Computed values

We ran r2SCAN meta-GGA on MnPt9Cu2 [P4/mmm, No. 123] and found that its density of states at the Fermi energy is 0.82 per eV per atom.
When Cu6GeSi [P4/mmm, No. 123] is calculated with r2SCAN meta-GGA, the V_zz(Ge) is 0.85 ×10²¹ V/m², the asymmetry parameter η of the Ge EFG tensor is 0.00, the magnitude of the Ge quadrupole coupling constant is 4.03 MHz, the maximum germanium nuclear quadrupole resonance (NQR) frequency is 0.672 MHz, the V_zz(Si) is -0.41 ×10²¹ V/m² and the asymmetry parameter η of the Si EFG tensor is 0.00.
When In2Ta2NbS6 [R32] is calculated with r2SCAN meta-GGA, the (ρλ)_max (worst transport axis) is 795 ×10⁻¹⁶ Ω m².
We ran r²SCAN + SOC on C16H24Cl4N2Pd [C2, No. 5] and found that its r2SCAN band gap with spin-orbit coupling is 2.03 eV.
When La6CoIrIn2 [I4/mmm] is calculated with r2SCAN meta-GGA, the ε″ (interband, 0.5 eV) is 71, the ε″ (interband, 0.75 eV) is 46, the ε″ (interband, 1 eV) is 32, the ε″ (interband, 1.25 eV) is 24, the ε″ (interband, 1.5 eV) is 22 and the ε″ (interband, 2 eV) is 18.
When Rb4AcU3Te8 [R-3m] is calculated with r²SCAN+rVV10, the uranium 5f occupation number per atom is 3.2, the centre of gravity of the occupied U 5f states with respect to the top of the valence band is -0.24 eV, the tellurium 5s occupation number per atom is 1.7, the centre of gravity of the occupied Te 5s states with respect to the top of the valence band is -11.04 eV, the tellurium 5p occupation number per atom is 4.7 and the centre of gravity of the occupied Te 5p states with respect to the top of the valence band is -2.69 eV.
When Sn3Se2S2 [C2/m, No. 12] is calculated with r²SCAN+rVV10, the tin 5s occupation number per atom is 1.6, the centre of gravity of the occupied Sn 5s states with respect to the top of the valence band is -6.15 eV, the tin 5p occupation number per atom is 1.9, the selenium 4p occupation number per atom is 4.5, the centre of gravity of the occupied Se 4p states with respect to the top of the valence band is -2.27 eV and the sulfur 3p occupation number per atom is 4.6.
We ran r2SCAN meta-GGA on TiVPt2 [P4/mmm, No. 123] and found that its unscreened plasma energy of the conduction electrons is 4.03 eV, its ħω of the lowest plasmon is 12.27 eV, its LSPR quality factor −ε′/ε″ (λ = 633 nm) is 0.15, its solar absorptivity of the opaque material is 39 %, its visible transmittance T_vis at a film thickness of 10 nm is 16 % and its mean interband ε″ (800–2500 nm) is 38.
When Mg2Ga13 [R-3m, No. 166] is calculated with r2SCAN meta-GGA, the lightness (L*) is 89, the CIELAB a* is 0.00, the colour coordinate b* is 0.00 and the CIELAB chroma C* is 0.00.
We ran r2SCAN meta-GGA on ZrTa5Nb4 [P4/mmm, No. 123] and found that its mean Bader effective charge Q_B of Zr is 0.87 e, its mean Bader effective charge Q_B of Ta is -0.24 e and its mean Bader effective charge Q_B of Nb is 0.08 e.
When Ca2Sn2Bi3 [C2/m] is calculated with r²SCAN+rVV10, the Drude plasma frequency is 2.43 eV, the √⟨v_F²⟩ is 5.58 ×10⁵ m/s, the ρλ is 48.0 ×10⁻¹⁶ Ω m², the minimum plasma frequency is 1.15 eV, the maximum plasma energy ħω_p is 3.51 eV and the ρλ product along the best axis is 23.5 ×10⁻¹⁶ Ω m².
We ran r²SCAN+rVV10 on C4H6BCrF5N2 [C2/c, No. 15] and found that its n-type DOS effective mass is 6.0 m0, its N_C (300 K) is 3.7e+20 cm^-3, its separation between the lowest conduction band and the next one of the same spin is 0.35 eV, its m_h* (DOS) is 27 m0, its N_v at 300 K is 3.5e+21 cm^-3 and its E(VB) − E(VB−1) in the spin channel of the valence-band maximum is 0.75 eV.
We ran r2SCAN meta-GGA on LaYAg [Cmcm, No. 63] and found that its La 5d partial density of states at the Fermi level per eV per La atom is 1.22, its La 4f partial density of states at the Fermi level per eV per La atom is 0.11, its Y 4d partial density of states at the Fermi level per eV per Y atom is 1.02 and its Ag 4d partial density of states at the Fermi level per eV per Ag atom is 0.062.
We ran r²SCAN+rVV10 on BiMnSn2Se5 [Cmc2_1, No. 36] and found that its Drude plasma frequency is 1.40 eV, its √⟨v_F²⟩ is 2.47 ×10⁵ m/s, its ρλ is 65.9 ×10⁻¹⁶ Ω m², its minimum plasma frequency is 1.02 eV, its maximum plasma energy ħω_p is 1.87 eV and its ρλ product along the best axis is 39.8 ×10⁻¹⁶ Ω m².
We ran r²SCAN + SOC on CsLuCr2O8 [P-3m1] and found that its SOC-induced valence-band spin splitting is 0.00 meV, its spin-splitting parameter α of the valence band is 0.00 eV Å, its spin splitting Δ_CB is 0.00 meV and its CB spin-splitting coefficient α is 0.00 eV Å.
When Ba6Bi2NS [Fm-3m, No. 225] is calculated with r²SCAN+rVV10, the ΔE_f is -1.24 eV per atom.
We ran r²SCAN+U+rVV10 on SrCa2MnBr8 [P2/m] and found that its theoretical min. direct gap is 4.48 eV.
When Y5Co2Ir [I4/mcm] is calculated with r2SCAN meta-GGA, the DOS at E_F with SOC is 0.72 per eV per atom and the cohesive energy E_c including the spin-orbit interaction is 4.81 eV per atom.
When BaPd4Ga4 [I4/m, No. 87] is calculated with r2SCAN meta-GGA, the (ρλ)_max (worst transport axis) is 21.3 ×10⁻¹⁶ Ω m².
When Mg4IrPtAl2 [P-6m2] is calculated with r2SCAN meta-GGA, the stiffness matrix element C11 is 189 GPa, the stiffness matrix element C12 is 91.4 GPa, the stiffness matrix element C13 is 58.9 GPa, the stiffness matrix element C33 is 127 GPa and the stiffness matrix element C44 is 53.8 GPa.
We ran r²SCAN+U on Ni2MnIrO8 [Cmmm] and found that its d ln μ/d ln V of the magnetic moment μ is 1.28 and its bulk modulus is 168 GPa.
We ran r²SCAN+rVV10 on NaScSn2Cl8 [P2/m, No. 10] and found that its E(VB) − E(VB−1) is 0.20 eV.
We ran r2SCAN meta-GGA on Co3Ir2 [R-3m, No. 166] and found that its abs(m_spin) on Co (SOC) is 2.08 Bohr magnetons, its abs(m_spin) on Ir (SOC) is 0.48 Bohr magnetons and its total spin magnetic moment with spin-orbit coupling is 6.85 μB per formula unit.
We ran r2SCAN meta-GGA on Ba2PdGa3 [Pmm2, No. 25] and found that its gallium 4p occupation number per atom is 2.5 and its normalized first moment of the occupied Ga 4p projected density of states about E_F is -1.98 eV.